{"compound": "a-InGaZnO4 surface at a coverage of 6.9 OH/nm²", "system": "band of the O-H stretch of hydrogen-bonded OH bonded to Ga and In (one mode per cell) at the reacting site after the step O-H* + TiCl4 → O-TiCl3* + HCl, computational cell 1.2 nm² in area", "method": "DFT (PBEsol)", "remark": "one small patch, and a learned potential made the glass; the product may have lower forms", "mean length of the stretching bonds [Å]": 0.987}
{"compound": "Ta2C", "space_group": "P-3m1", "system": "Cl trapped at a vacancy of C, Cl next to 6 Ta, including the vacancy's formation, Cl taken from Cl2 gas, removed C referred to the pure element", "method": "r²SCAN+rVV10 on rescaled r²SCAN geometries", "remark": "not checked against measurements", "solution energy (without zero-point energy) [eV]": 4.46, "solution energy (with zero-point energy from r2SCAN) [eV]": 4.52}
{"compound": "niobium silicide NbSi2", "space_group": "P6_222", "system": "freestanding 0.79-nm-thick (10-10)-oriented thin film, 11-atomic-layer slab with two Si-terminated surfaces, each cleaved 0.66 Å above the underlying Si layer", "method": "PBEsol + non-self-consistent spin-orbit coupling on rescaled r²SCAN geometries", "density of states at the Fermi level [states/(eV atom)]": 0.465}
{"compound": "reaction Ir(cod)(Cp)* → Ir(cod)* + (Cp)* on Ir(100)", "system": "cod: 1,5-cyclooctadiene", "method": "harmonic transition-state theory on r²SCAN+rVV10//rev-vdW-DF2", "remark": "the same calculation in rev-vdW-DF2 missed its lab check on barriers; DFT didn't follow the whole path", "log10 of the forward rate constant in s⁻¹ (200 °C)": 10.1, "log10 of the forward rate constant in s⁻¹ (300 °C)": 10.5, "log10 of the forward rate constant in s⁻¹ (400 °C)": 10.7, "log10 of the backward rate constant in s⁻¹ (300 °C, per site at unit coverages)": -26.0, "log10 of the reaction probability per collision from the gas (300 °C)": 0.0}